Q: What does HSE06 (partly with r2SCAN force constants) + T-matrix and Boltzmann transport give for Ni on C's site in 3C-SiC (F-43m) (charge +2, Ni relaxed off the site, like an interstitial beside a vacancy, no free-carrier scattering, 1e20 defects/cm³) (remark: the same calculation in r2SCAN missed its lab check on dopants that give free carriers; the defect's scattering is probably a little low; may not be converged in the phonon mesh; from a small supercell, whose images affect the defect strongly)?
A: The drop in κ_lat at T = 300 K is 67 % and the extra thermal resistivity at T = 300 K is 3.8 m K/kW.

Q: What does PBEsol (partly with r2SCAN force constants) + T-matrix and Boltzmann transport give for a substitutional Ce atom (CeC) in cubic diamond (C) (net charge +2 per defect, number density 1 x 10^20/cm^3, scattering by free charge carriers excluded) (remark: the same calculation in r2SCAN missed its lab check on dopants that give free carriers; from a small supercell, whose images affect the defect strongly)?
A: The drop in κ_lat at T = 300 K is 84 % and the extra thermal resistivity at T = 300 K is 2.3 m K/kW.